| Formula | Theory | Remark | Electron barrier [eV] | Hole barrier [eV] |
|---|---|---|---|---|
| Ti on CdSe(10-10) | r2SCAN with HSE06 band edges | this method failed a lab check: a barrier's change between two contacts on one III–V crystal; this method failed a lab check: a barrier's change between two nitrides or other such compounds on Si or Ge | -0.280 | 1.70 |
| single-layer MoSe2/Au(100) interface | r2SCAN+rVV10 with HSE06 band edges | this method failed a lab check: a barrier's change between two contacts, against spectra | 0.748 | 1.06 |
| Ir on InP(001) | r2SCAN with HSE06 band edges | this method failed a lab check: a barrier's change between two contacts on one III–V crystal; this method failed a lab check: a barrier's change between two nitrides or other such compounds on Si or Ge | 0.591 | 0.745 |
| Cr on AlAs(110) | r2SCAN with HSE06 band edges | this method failed a lab check: a barrier's change between two contacts on one III–V crystal; this method failed a lab check: a barrier's change between two nitrides or other such compounds on Si or Ge | 0.341 | 1.65 |
| orthorhombic NbB(010) contact on tetragonal InGaAs2(100) [zincblende (110)], lattice match 2 | r2SCAN+rVV10 with HSE06 band edges | this method failed a lab check: a barrier's change between two metals on one substrate | 0.150 | 0.409 |
| cubic CoSi2(110) contact on cubic TiPtGe(110) | r2SCAN+rVV10 with HSE06 band edges | this method failed a lab check: a barrier's change between two metals on one substrate | 0.897 | 0.607 |
| hexagonal Nb2AlC(0001) contact on hexagonal Ba4Ta2O9(0001) | r2SCAN+rVV10 with HSE06 band edges | this method failed a lab check: a barrier's change between two metals on one substrate | 4.75 | 0.853 |
| A15 W(100) contact on tetragonal AgYTe2(001) | r2SCAN+rVV10 with HSE06 band edges | this method failed a lab check: a barrier's change between two metals on one substrate | 0.541 | 0.896 |